Simulation summary

We ran HISS on tetragonal Sc2FeZn4Ge2 [I4/mmm] (on the lattice of Sc2FeAl4Ge2) and found that its net spin moment is 0.28 μ_B/atom.
When tetragonal Ba2FePbS6 [P4/mmm] is calculated with mBEEF, the net spin moment is 0.40 μ_B/atom.
When tetragonal GdSc2ZnN [P4/mmm] is calculated with r2SCAN, the net spin moment is 1.49 μ_B/atom.
When orthorhombic CoFe [Pnma] (on the lattice of CoRh) is calculated with r2SCAN+rVV10, the net spin moment is 2.36 μ_B/atom. Experiment gives unstrained CoFe (phase not stated) a saturation moment per atom of 2.4 μB (293 K).
When tetragonal GdMn2Si2 [I4/mmm] (+0.8% biaxial strain in the (001) plane) is calculated with r2SCAN, the net spin moment is 2.38 μ_B/atom. Experimentally, unstrained GdMn2Si2 (ThCr2Si2 type, I4/mmm) has a saturation moment per atom of 0.874 μB (powder, 4.2 K, at 20 kOe, Faraday method).
When hexagonal Fe4AuGeC2 [P-6m2] is calculated with PBEsol+SOC, the net spin moment is 0.61 μ_B/atom.
When tetragonal UCoP2 [I4/mmm] is calculated with PBEsol+SOC, the net spin moment is 0.32 μ_B/atom.
We ran r2SCAN on rhombohedral Ti3MoCo4 [R-3m] and found that its net spin moment is 0.70 μ_B/atom.
We ran SCAN+rVV10 on monoclinic MnReB8 [P2/m] (on the lattice of MnFeB8) and found that its net spin moment is 0.06 μ_B/atom.
When hexagonal NbMnAl [P63/mmc] (on the lattice of NbMnGa) is calculated with r2SCAN, the net spin moment is 0.88 μ_B/atom.
When CsRbCdNiF6 [F-43m] (spins alternating (111) planes) is calculated with r2SCAN, the net spin moment is 0.00 μ_B/atom.
We ran LDA (VWN) on NbMoPt6 [P4/mmm] (-0.5% biaxial strain in the (001) plane) and found that its net spin moment is 0.15 μ_B/atom.